DFT results

At the HSE level, a Sb_Te center in Y4GeBi2Te (P2/m, #10) (1 of 4 replaced) shows a N(E) within ~0.4 eV of EF of 0.160 states/eV per atom.
According to GGA-PBEsol, a Ni_Ru center (8-fold site) in NbRu2RhAl2 (P4mm, #99) (1 of 8 replaced) has a N(E) within ~0.4 eV of EF of 0.489 states/eV per atom.
According to HSE, a P_N center (next to 5 Ta) in Ta5MoN6 (P31m, #157) (1 of 18 replaced) has a N(E) within ~0.4 eV of EF of 0.217 states/eV per atom.
At the GGA-PBEsol level, Al substituting for B in V5BGe3 (P63/mcm) (1 in 4) shows a N(E) within ~0.4 eV of EF of 0.746 states/eV per atom.